First-principles data

Q: What does PBEsol give for GaAl2As3 [I-4m2]?
A: The unit cell dimension a is 4.026 Å, the cell parameter along the c axis is 17.02 Å, the mass density is 4.195 g cm⁻³, the average nearest-neighbor distance ⟨d$_{NN}$⟩ is 2.460 Å and the minimum distance between any two atoms is 2.458 Å.

Q: What does SevenNet-l3i5 (machine-learned potential) give for Pt$_{3}$TeSe$_{5}$ [No. 146] (remark: doubtful: it includes the strain energy of another functional's geometry)?
A: The E$_{mix}$ (ref. PtSe$_{2}$ and PtTe$_{2}$, both P-3m1) is 13.76 meV per atom.

Q: What does PBE give for a (001) slab of ZrTa$_{2}$C$_{3}$ [No. 71] (19.3 Å film)?
A: The near-Fermi-level density of states (DOS, window half-width ≈ 0.2 eV) is 0.302 states/eV per atom.

Task: estimate the r²SCAN result for the (110) surface of chalcopyrite MgSiN2 [I-42d] (9.8 Å film) (remark: doubtful: it includes the strain energy of another functional's geometry).
Answer: surface energy 2.3 J m⁻²

Task: estimate the PBE result for a (100) slab of Si$_{5}$C [No. 119] (5.4 Å film, hydrogen-capped).
Answer: VBM depth below vacuum 4.2 eV

Q: What does PBEsol give for PbSnSe$_{2}$ [No. 166]?
A: The volume per atom is 27 Å3/atom.

Task: estimate the PBE+D3 result for a (010) slab of In$_{3}$AsSb$_{2}$ [No. 44] (6.9 Å film).
Answer: VBM depth below vacuum 4.7 eV

Q: What does r²SCAN give for neutral $\mathrm{Vac_{O}}$ (next to 1 Hf and 3 Mg) in Mg$_{4}$HfTiO$_{8}$ [No. 12] (28-atom cell)?
A: The average outward displacement of the defect's nearest neighbors is -0.027 Å and the largest host-atom relaxation distance is 0.128 Å.

Task: estimate the PET-MAD-S 1.6 (machine-learned potential) result for Ca$_{2}$Cd$_{6}$SiGe [No. 99] (remark: doubtful: the cell and its end members may not have kept one structure).
Answer: E$_{mix}$ (ref. CaCd$_{3}$Si and CaCd$_{3}$Ge, both P4/nmm) 0.894 meV per atom

Task: estimate the MACE-MPA-0 (machine-learned potential) result for $\mathrm{Ag_{In}}$ in CsCl-type PdIn (1 in 16).
Answer: ΔE$_{sub}$ 0.3 eV

Task: estimate the r²SCAN result for TaVNb$_{2}$Se$_{10}$ [No. 6] (remark: doubtful: it includes the strain energy of another functional's geometry).
Answer: E$_{mix}$ (ref. TaNbSe$_{5}$ and VNbSe$_{5}$, both P2/m) 0.033 meV per atom

Q: What does HSE06 give for a (110)-oriented slab of strontium telluride (SrTe) (about 9 Å thick, with Zn for the outermost Sr)?
A: The calculated direct band gap is 0.754 eV.

Task: estimate the PBEsol result for a (001) slab of NaCl-type scandium monosulfide (15.4 Å film).
Answer: near-Fermi-level density of states (DOS, window half-width ≈ 0.2 eV) 0.457 states/eV per atom

Q: What does LDA give for a (11-20) slab of PdAuSn$_{2}$ [No. 164] (8.3 Å film) (remark: doubtful)?
A: The near-Fermi-level density of states (DOS, window half-width ≈ 0.2 eV) is 0.528 states/eV per atom.

Task: estimate the HSE06 result for $\mathrm{In_{Cd}}$ in cadmium aluminate (CdAl$_{2}$O$_{4}$) [No. 141] (1 in 4).
Answer: calculated width of the largest electronic gap close to E$_{F}$ 3.478 eV and calculated energy separation between the highest filled and lowest empty states 0.000 eV

Task: estimate the PBE result for the (11-20) trigonal RbLi2H3 surface [P-3m1] (6.7 Å film) (remark: doubtful: the cells may differ in a second way, such as a distortion that only some of them made, so their differences needn't come from the stated change).
Answer: film thickness (nucleus to nucleus) 7.716 Å and minimum distance between any two atoms 1.950 Å